DFT results

| Crystal | Symmetry | Functional | Remark | Maximum magnetic moment on an individual atom [μB] | Magnetization [T] | Absolute spin polarisation at the Fermi level [%] | min(E_non-FM) − E_FM [meV per magnetic atom] |
|---|---|---|---|---|---|---|---|
| Co₈Zn | I4/mmm | r2SCAN | - | 1.91 | 1.67 | 61 | 190 |
| MnFe₂Co₃ | P4/mmm | r2SCAN | - | 3.34 | 2.36 | 78 | 183 |
| MnPd₅ | P6̄2m | r2SCAN | - | 4.23 | 0.73 | 49 | 6 |
| Fe5Sn7 | I4mm | r2SCAN | - | 2.64 | 0.00 | 0.00 | -10 |
| Cr₃AlC₂ MAX phase | - | PBEsol | - | 0.55 | 0.24 | 9 | 10 |
| Fe₃Al₄ | I4/mmm | r2SCAN | the magnetic order is undecided | 2.42 | 0.55 | 14 | 2 |
| NbRhSb | F4̄3m | r2SCAN | - | 0.69 | 0.19 | 85 | 49 |
| MnCo₂Al₄ | R3̄m | r2SCAN | - | 3.17 | 0.00 | 0.00 | -16 |